Task: estimate the r2SCAN-D4/SMD//B3LYP-D4 result for the aqueous reaction NH2OH + SiH(SiH3)(OSiH3)2 → SiH(ONH2)(OSiH3)2 + SiH4 (undissociated molecules at 1 mol/L in pure water, no explicit solvent) (remark: checked against only a few measurements).
Answer: Gibbs free energy of reaction at 25 °C -114.7 kJ mol⁻¹

Task: estimate the ωB97M-V/SMD//B3LYP-D4 result for the process HF + Sn(OH)₃(NHSnF₃) → SnF₄ + Sn(OH)₃(NH₂) in the aqueous phase (1 M undissociated species in pure water, implicit solvent only) (remark: checked against only a few measurements; the continuum hydrates HF too weakly).
Answer: Gibbs free energy of reaction at 25 °C -6.5 kJ mol⁻¹ and electronic reaction energy ΔE 4.7 kJ mol⁻¹